First-principles data

Q: What does r2SCAN ΔSCF give for a substitutional Cl impurity at the S site adjacent to a substitutional N impurity at the S site in 2H-WS2 (2H polytype, at the measured lattice, charge 0, atom: Cl with 3 W at 2.52 Å, 1 N at 2.77 Å and 6 S at 3.16 to 3.17 Å, part of the defect) (remark: such values missed their lab check, which had only other elements)?
A: The Cl 2p core-level binding energy shift relative to substitutional Cl on the S site in charge state +1 is -1.01 eV, the initial-state Cl 2p binding-energy shift with respect to the Cl_S defect with charge +1 is -0.95 eV and the final-state component of the Cl 2p CLS (vs. Cl_S with q = +1) is -0.06 eV.

Q: What does HSE06 ΔSCF on r2SCAN geometries give for a substitutional Cl impurity at the C site in 4H-SiC (4H polytype, charge -1, on the C site with 4 Si at 1.88 to 1.90 Å, atom: Cl with 4 Si at 2.19 to 2.65 Å, part of the defect) (remark: such values missed their lab check, which had only other elements)?
A: The Cl 2p core-level binding energy shift relative to substitutional Cl on the C site in charge state +3 is -2.46 eV.

Q: What does r2SCAN ΔSCF give for a substitutional C impurity at the Al site adjacent to a substitutional Cl impurity at the O site in α-Al2O3 (charge +2, atom: Cl with 3 Al at 2.15 to 2.28 Å, 1 C at 2.60 Å and 6 O at 2.62 to 2.72 Å, part of the defect) (remark: such values missed their lab check, which had only other elements)?
A: The Cl 2p core-level binding energy shift relative to substitutional Cl on the O site in charge state +1 is -0.93 eV, the initial-state Cl 2p binding-energy shift with respect to the Cl_O defect with charge +1 is -0.89 eV and the final-state component of the Cl 2p CLS (vs. Cl_O with q = +1) is -0.04 eV.

Q: What does HSE06 ΔSCF on r2SCAN geometries give for Bi on Si's site next to interstitial Cl in diamond cubic Si in Fd-3m (charge 0, atom: Cl with 1 Si at 2.09 Å and 1 Bi at 2.71 Å, part of the defect) (remark: such values missed their lab check, which had only other elements; one k-point can split like atoms by about 0.3 eV)?
A: The Cl 2p core-level binding energy shift relative to interstitial Cl in charge state +1 is -1.53 eV.